{"compound": "Sn3Pb5O12", "space_group": "P1, triclinic", "system": "+1% biaxial strain in the (001) plane, other dimensions held", "method": "HSE", "calculated minimum direct band gap [eV]": 1.785}
{"compound": "Rb3KS2", "space_group": "P-4m2, tetragonal", "method": "HSEsol", "calculated minimum direct band gap [eV]": 2.897}
{"compound": "Ga2Al3P2Sb3", "space_group": "R3m", "system": "at 1.5 GPa", "method": "HSE12s", "calculated minimum direct band gap [eV]": 1.054}
{"compound": "KRhS2", "space_group": "R-3m, rhombohedral", "system": "on the lattice of AgRhS2", "method": "HSE", "calculated minimum direct band gap [eV]": 1.472}
{"compound": "BaBO3", "space_group": "P1, triclinic", "method": "HISS", "calculated minimum direct band gap [eV]": 6.531}
{"compound": "otavite (CdCO3)", "space_group": "R-3c, rhombohedral", "system": "at 1.5 GPa", "method": "M08-HX", "calculated minimum direct band gap [eV]": 8.882}
{"compound": "BaSnF4", "space_group": "P4/mmm, tetragonal", "method": "r²SCAN", "calculated minimum direct band gap [eV]": 4.395}
{"compound": "Mg3Zn4O7", "space_group": "R3m", "system": "+2% biaxial strain in the (0001) plane", "method": "AM05", "calculated minimum direct band gap [eV]": 1.411}
{"compound": "InGa3PAs3", "space_group": "Amm2", "method": "HSE", "calculated minimum direct band gap [eV]": 0.833}
{"compound": "CsNaLiAs", "space_group": "R3m", "method": "WC", "remark": "doubtful: the gap is so narrow that the bands may be crossed or inverted", "calculated minimum direct band gap [eV]": 0.074}
{"compound": "BaCdOPo", "space_group": "P6_3mc, hexagonal", "system": "+0.75% biaxial strain in the (10-10) plane", "method": "vdW-DF2", "calculated minimum direct band gap [eV]": 0.425}
{"compound": "MgAl4As4Se", "space_group": "R3m, rhombohedral", "method": "HSE", "calculated minimum direct band gap [eV]": 2.446}